DFT results

formula, symmetry, case, functional, lattice parameter along the a axis [Å], lattice constant c [Å], mass per unit volume [g cm⁻³], average nearest-neighbor distance ⟨d_NN⟩ [Å], shortest Sn nearest-neighbour distance [Å], longest Sn–X distance (X = first-shell neighbor) [Å]
Sn3ZnPt4Ce2, "P-4m2, no. 115", "biaxial ε_∥ = -0.75%, (110) plane", DFT-PBEsol, 4.428, 10.66, 11.78, 2.733, 2.548, 2.630